Simulation summary

Within r²SCAN, Ta1 V1 W6 [Cmmm] is found to have a bulk modulus of 289 GPa.
ScNi2InN [P4/mmm] was studied in BEEF-vdW, where its bulk modulus equals 125 GPa.
Within GFN1-xTB (tight binding), Co3 Mo1 Si4 [R3] is found to have a bulk modulus of 142 GPa.
Within PET-OMAD-S (machine-learned potential), Ir1 Sc2 [I4/mcm] is found to have a bulk modulus of 104 GPa.
Within PET-OMat-S (machine-learned potential), C3 Hf1 Ta2 W1 [R3m] is found to have a bulk modulus of 261 GPa.
Within PET-OMat-S (machine-learned potential), Ag1 Cd1 Sr2 [P2$_{1}$/m] is found to have a bulk modulus of 24 GPa.
Within PET-OMat-S+D3(BJ) (machine-learned potential), Al1 Bi1 Cl6 [R$\bar{3}$] is found to have a bulk modulus of 32 GPa.
Co2 Si3 W1 [P$\bar{4}$m2] was studied in MACE-MPA-0 (machine-learned potential), where its bulk modulus equals 196 GPa.
N2 Te1 Zr2 [P6$_{3}$/mmc] was studied in PET-OMAD-S (machine-learned potential), where its bulk modulus equals 137 GPa.
Within PET-OMat-S (machine-learned potential), Co1 Ru1 Sc4 [I422] (external pressure of 4 GPa) is found to have a bulk modulus of 100 GPa.
Within GFN1-xTB (tight binding), InP [P63/mmc] is found to have a bulk modulus of 92 GPa. In experiments on InP (F-43m), the bulk modulus is 72.9 GPa.
Within MACE-MPA-0 (machine-learned potential), Fe1 Rh1 Ta1 Ti1 [F$\bar{4}$3m] is found to have a bulk modulus of 185 GPa.
S5 Ta2 [Cmmm] was studied in GGA-PBEsol, where its bulk modulus equals 83 GPa.
Ag2 Rh3 [R$\bar{3}$m] was studied in SevenNet-l3i5 (machine-learned potential), where its bulk modulus equals 162 GPa.
Within PET-MAD-S 1.6 (machine-learned potential), Cd2 Mg1 S1 Se2 [P$\bar{3}$m1] is found to have a bulk modulus of 69 GPa.
Within r²SCAN, B1 Hf4 P3 [Pm$\bar{3}$m] is found to have a bulk modulus of 162 GPa.